| Crystal | Space group | System | Method | E$_{vac}$ − E$_{F}$ [eV] | experiment |
|---|---|---|---|---|---|
| RuCoAl$_{2}$ | No. 123 | (110) face, 6.2 Å thin film | DFT (PBEsol) | 4.9 | - |
| L12 TaIr3 | Pm-3m | (111) surface, 4.5 Å film | optB88-vdW | 4.7 | - |
| LuThAl6 | P-6m2 | (11-20) surface, 12.6 Å film | DFT (r2SCAN) | 3.8 | - |
| CrSi2-type TaGe$_{2}$ | - | (0001) face, 9.0 Å thin film | DFT (PBE) | 4.4 | - |
| hcp Ag | No. 194 | (0001) face, 14.1 Å thin film | DFT (PBEsol) | 4.6 | Ag (Fm-3m): work function 4.52 eV |
| W$_{2}$MoSi$_{6}$ | No. 139 | (110) face, 9.1 Å thin film | optB88-vdW | 4.5 | - |
| Co3Al4 | Cm | (010) surface, 5.4 Å film | DFT-LDA | 4.2 | - |
| ZrSi2-type HfGe$_{2}$ | - | (001) face, 3.8 Å thin film | DFT (PBEsol) | 4.4 | - |